First-principles data

1. Cu<sub>3</sub>Bi (I4/mmm, #139): r2SCAN ΔE<sub>f</sub> 0.30 eV/atom
2. BeCu<sub>2</sub>SiS<sub>4</sub> (Ama2, #40): PBEsol ΔE<sub>f</sub> -0.63 eV/atom
3. IrF2I2 (Cmmm): rVV10 (remark: doubtful: it relaxed to a cell whose proportions differ from the given one's by over 8%) ΔE<sub>f</sub> -1.14 eV/atom
4. Pt<sub>3</sub>Mn<sub>4</sub> (R3, #146): HSE06 (remark: not the ground state) ΔE<sub>f</sub> -0.52 eV/atom
5. ZrRhP (Pnma): HSE06 ΔE<sub>f</sub> -1.55 eV/atom
6. V<sub>5</sub>CuC<sub>2</sub> (Immm, #71): BEEF-vdW ΔE<sub>f</sub> -0.28 eV/atom
7. Cd<sub>2</sub>Sn<sub>3</sub>S<sub>3</sub>Se<sub>2</sub> (R-3m, #166): PBEsol ΔE<sub>f</sub> -0.46 eV/atom
8. ordered Bi<sub>2</sub>SSe<sub>0.5</sub>Te<sub>1.5</sub> (Imm2, #44): r2SCAN ΔE<sub>f</sub> -0.05 eV/atom
9. Pb<sub>2</sub>CdSnTe<sub>4</sub> (Cmmm, #65): PET-MAD-S 1.6 (machine-learned potential) ΔE<sub>f</sub> -0.42 eV/atom
10. AuCuBr<sub>6</sub> (P-3, #147): LDA (remark: doubtful: it includes the strain energy of another functional's geometry) ΔE<sub>f</sub> -0.39 eV/atom
11. TaWNiAl (F-43m, #216): rMS-RPBEl ΔE<sub>f</sub> -0.01 eV/atom
12. Ru<sub>2</sub>IrCo<sub>3</sub>Ni<sub>2</sub> (Pmmm, #47): PET-OMat-S (machine-learned potential) ΔE<sub>f</sub> 0.12 eV/atom
13. SrY<sub>3</sub>Mg<sub>4</sub> (P4/mmm, #123): mBEEF ΔE<sub>f</sub> -0.07 eV/atom
14. AgSn<sub>2</sub>InTe<sub>4</sub> (Imma, #74), ordered, space group Imma, 62% unlike pairs: TM (remark: doubtful: it includes the strain energy of another functional's geometry) ΔE<sub>f</sub> -0.20 eV/atom
15. CoAg<sub>2</sub>Cu<sub>3</sub>Sn<sub>6</sub> (P3m1, #156): AM05 ΔE<sub>f</sub> -0.04 eV/atom
16. MgMn<sub>2</sub>SeTe<sub>2</sub> (Immm, #71): r2SCAN (remark: not the ground state) ΔE<sub>f</sub> -0.77 eV/atom
17. NaIBr (Cm, #8): HSE06 (remark: doubtful: it includes the strain energy of another functional's geometry) ΔE<sub>f</sub> -1.04 eV/atom
18. Al<sub>2</sub>Ru (P4/mmm, #123): SevenNet-0 (machine-learned potential) ΔE<sub>f</sub> -0.57 eV/atom
19. Sr<sub>2</sub>AuSb (Fm-3m, #225): HSE06 ΔE<sub>f</sub> -0.98 eV/atom
20. ordered Hf<sub>0.75</sub>Ti<sub>0.25</sub>RhSi (Pm, #6): optB88-vdW (remark: doubtful: it includes the strain energy of another functional's geometry) ΔE<sub>f</sub> -0.97 eV/atom
21. CsY2TlTe4 (P-6m2): r2SCAN ΔE<sub>f</sub> -1.47 eV/atom
22. CrRuCo<sub>4</sub>Al<sub>2</sub> (R-3m, #166): r2SCAN ΔE<sub>f</sub> -0.24 eV/atom
23. VSeSN<sub>3</sub>Cl<sub>2</sub> (P-1, #2): MACE-MPA-0 (machine-learned potential) (remark: doubtful: it includes the strain energy of another functional's geometry) ΔE<sub>f</sub> -0.23 eV/atom
24. BaSrPBr (R3m, #160): HSE06 ΔE<sub>f</sub> -1.75 eV/atom
25. La<sub>4</sub>PtPS<sub>2</sub> (P2/m, #10): PET-OMat-S (machine-learned potential) ΔE<sub>f</sub> -1.74 eV/atom
26. MgY<sub>2</sub>Ni<sub>9</sub> (R3m, #160): r2SCAN (remark: doubtful) ΔE<sub>f</sub> -0.32 eV/atom
27. ZrMnRhGe (F-43m): HSE06 ΔE<sub>f</sub> -0.33 eV/atom
28. CsPbBr<sub>3</sub> (Cmcm, #63): HSE06 ΔE<sub>f</sub> -1.46 eV/atom
29. CsCl-type LaP: HSE06 (remark: doubtful: it includes the strain energy of another functional's geometry) ΔE<sub>f</sub> -1.35 eV/atom [measured: LaP (NaCl type, Fm-3m): formation enthalpy = -1.57 eV/atom]
30. AgSb<sub>2</sub>F<sub>12</sub> (P-1, #2): SevenNet-0 (machine-learned potential) (remark: doubtful: it includes the strain energy of another functional's geometry) ΔE<sub>f</sub> -1.99 eV/atom
31. Ba4PbBr10 (I4/m): PBEsol ΔE<sub>f</sub> -2.12 eV/atom
32. AgCdCO3H (P-6m2): PBEsol ΔE<sub>f</sub> -0.74 eV/atom